tetragonal ordered Hf0.5Ti0.5O2 (I4_1/a) | r²SCAN | polaron mass for holes: 4.7 m_0
anatase TiO2 | r²SCAN | polaron mass for holes: 3.5 m_0
orthorhombic CdCu2SiTe2Se2 (Fmm2) | r2SCAN+rVV10 and r2SCAN | polaron mass for holes: 0.45 m_0
orthorhombic GaLaOSe2 (Pca2_1) | r²SCAN | polaron mass for holes: 1.3 m_0
La3Sc5O12 (Ia-3d) | r²SCAN | polaron mass for holes: 5.8 m_0
orthorhombic ZnCd2Se2S (Cmc2_1) | r2SCAN+rVV10 and r2SCAN | polaron mass for holes: 0.86 m_0
Cu2B2SeS3 (C2) | r²SCAN | polaron mass for holes: 0.69 m_0
Hf2ZrGeO8 (I-42m) | r²SCAN | polaron mass for holes: 7.0 m_0
orthorhombic UO2Cl2 (Pnma) | r²SCAN | polaron mass for holes: 2.7 m_0
tetragonal Zn2OS (I-42d) | r²SCAN | polaron mass for holes: 1.8 m_0
Li2WO3(TeO3) (P21/c) | r²SCAN | polaron mass for holes: 5.4 m_0
Cu2ZnSiSe4 (I-4) | r²SCAN | polaron mass for holes: 0.89 m_0
CdZnTe2 (Cm) | r2SCAN+rVV10 and r2SCAN | polaron mass for holes: 0.53 m_0
Zn3WN4 (Pmn21) | r²SCAN | polaron mass for holes: 2.0 m_0
orthorhombic ZnGeAsP (I2_12_12_1) | r²SCAN | polaron mass for holes: 0.35 m_0
trigonal ZnSrAsO (P-3m1) | r²SCAN | polaron mass for holes: 0.61 m_0
monoclinic Sr2Ba3Si2N6 (C2/c) | r²SCAN | polaron mass for holes: 5.0 m_0
rhombohedral Ga4ZnAs4S (R3m) | r²SCAN | polaron mass for holes: 0.55 m_0
tetragonal ordered Mg0.25Cd0.5Zn0.25Te (I-4) | r2SCAN+rVV10 and r2SCAN | polaron mass for holes: 0.74 m_0
orthorhombic ZnCd2Te2Se (Cmc2_1) | r2SCAN+rVV10 and r2SCAN | polaron mass for holes: 0.53 m_0
Cd2UO5 (C2/c) | r²SCAN | polaron mass for holes: 10 m_0
CaCo2O4 (Pnma) | r2SCAN+U | polaron mass for holes: 9.3 m_0
α-cristobalite SiO2 (P4_12_12) | r²SCAN | polaron mass for holes: 6.9 m_0
cubic Rh4GaLiO8 (F-43m) | r²SCAN | polaron mass for holes: 6.2 m_0